Simulation summary

r2SCAN meta-GGA gives a vacancy of O in rhombohedral LaAlO3 [R-3c] (net spin 0 μB at charge +2 and 1 μB at charge +1) (remark: such values missed their lab check) a relaxation energy in charge state +2, from the equilibrium geometry of charge state +1 of 1.15 eV, a Huang–Rhys factor on the q = +2 potential energy surface, starting from the q = +1 structure of 30, a 1D effective phonon energy ħΩ, charge +2, +2/+1 CCD of 31 meV, a relaxation energy in charge state +1, from the equilibrium geometry of charge state +2 of 1.16 eV, a Huang–Rhys factor on the q = +1 potential energy surface, starting from the q = +2 structure of 30 and a 1D effective phonon energy ħΩ, charge +1, +2/+1 CCD of 32 meV. r2SCAN meta-GGA gives a Mo-on-Ga substitution in ZB GaAs (spin-polarized, total moment 1 μB at charge state 0 and 0 μB at charge state -1) (remark: the spin is unsure; one charge would lose its carrier to a band; such values missed their lab check) a relaxation energy in charge state 0, from the equilibrium geometry of charge state -1 of 0.06 eV, a Huang–Rhys factor on the q = 0 potential energy surface, starting from the q = -1 structure of 2.9, a 1D effective phonon energy ħΩ, charge 0, 0/-1 CCD of 20 meV, a relaxation energy in charge state -1, from the equilibrium geometry of charge state 0 of 0.06 eV, a Huang–Rhys factor on the q = -1 potential energy surface, starting from the q = 0 structure of 2.9 and a 1D effective phonon energy ħΩ, charge -1, 0/-1 CCD of 20 meV. HISS gives substitutional Na in C [#227] (spin-polarized, total moment 1 μB at charge state -2 and 0 μB at charge state -3) (remark: an unsure charge correction; such values missed their lab check) a relaxation energy in charge state -2, from the equilibrium geometry of charge state -3 of 0.16 eV, a Huang–Rhys factor on the q = -2 potential energy surface, starting from the q = -3 structure of 3.6, a 1D effective phonon energy ħΩ, charge -2, -2/-3 CCD of 44 meV, a relaxation energy in charge state -3, from the equilibrium geometry of charge state -2 of 0.15 eV, a Huang–Rhys factor on the q = -3 potential energy surface, starting from the q = -2 structure of 3.6 and a 1D effective phonon energy ħΩ, charge -3, -2/-3 CCD of 41 meV. HSE06 hybrid DFT gives a pair made of a P-on-Si substitution and a vacant Si site in 4H-SiC (Si h site and Si k site, spin polarization 3 μB at q=0, 2 μB at q=-1, metastable atomic arrangement at q=0) (remark: such values missed their lab check) a relaxation energy in charge state 0, from the equilibrium geometry of charge state -1 of 0.29 eV, a Huang–Rhys factor on the q = 0 potential energy surface, starting from the q = -1 structure of 4.3, a 1D effective phonon energy ħΩ, charge 0, 0/-1 CCD of 57 meV, a relaxation energy in charge state -1, from the equilibrium geometry of charge state 0 of 0.28 eV, a Huang–Rhys factor on the q = -1 potential energy surface, starting from the q = 0 structure of 4.1 and a 1D effective phonon energy ħΩ, charge -1, 0/-1 CCD of 57 meV. DD-r²SCAN predicts that a Mo-on-Ge substitution in rutile GeO$_2$ [#136] (spin-polarized, total moment 2 μB at charge state 0 and 3 μB at charge state -1) (remark: such values missed their lab check) has a relaxation energy in charge state 0, from the equilibrium geometry of charge state -1 of 0.91 eV, a Huang–Rhys factor on the q = 0 potential energy surface, starting from the q = -1 structure of 11, a 1D effective phonon energy ħΩ, charge 0, 0/-1 CCD of 81 meV, a relaxation energy in charge state -1, from the equilibrium geometry of charge state 0 of 0.92 eV, a Huang–Rhys factor on the q = -1 potential energy surface, starting from the q = 0 structure of 11 and a 1D effective phonon energy ħΩ, charge -1, 0/-1 CCD of 80 meV. r2SCAN meta-GGA gives a Ni-on-Ti substitution in tetragonal SrTiO$_3$ [#140] (spin-polarized, total moment 1 μB at charge state -1 and 2 μB at charge state -2) (remark: one charge is never the lowest (negative U); depends on the cell's size; may include a distortion of the host itself; such values missed their lab check) a relaxation energy in charge state -1, from the equilibrium geometry of charge state -2 of 0.88 eV, a Huang–Rhys factor on the q = -1 potential energy surface, starting from the q = -2 structure of 22, a 1D effective phonon energy ħΩ, charge -1, -1/-2 CCD of 31 meV, a relaxation energy in charge state -2, from the equilibrium geometry of charge state -1 of 1.00 eV, a Huang–Rhys factor on the q = -2 potential energy surface, starting from the q = -1 structure of 23 and a 1D effective phonon energy ħΩ, charge -2, -1/-2 CCD of 35 meV. r2SCAN meta-GGA gives a pair made of an Al-on-Zn substitution and a vacant Zn site in InGaZnO$_4$ [#10] (ordered cations, spin moment of 1 μB in the 0 charge state and 0 μB in the -1 charge state) (remark: one charge is never the lowest (negative U); from an extrapolated curve; such values missed their lab check) a relaxation energy in charge state 0, from the equilibrium geometry of charge state -1 of 0.34 eV and a Huang–Rhys factor on the q = 0 potential energy surface, starting from the q = -1 structure of 7.4. HSE06 hybrid DFT predicts that F on O's site in hexagonal La2O3 [P-3m1] (on the O site with 6 La neighbours at a mean 2.73 Å, net spin 0 μB at charge +1 and 1 μB at charge 0) (remark: such values missed their lab check) has a relaxation energy in charge state +1, from the equilibrium geometry of charge state 0 of 1.02 eV, a Huang–Rhys factor on the q = +1 potential energy surface, starting from the q = 0 structure of 29, a 1D effective phonon energy ħΩ, charge +1, +1/0 CCD of 29 meV and a 1D effective phonon energy ħΩ, charge 0, +1/0 CCD of 27 meV.